{"formula": "triclinic ordered BiI2.5Br0.5", "sg": "P1", "xc": "SCAN+rVV10", "formation energy referenced to the R-3 phases of BiBr3 and BiI3 [meV per atom]": 3.393}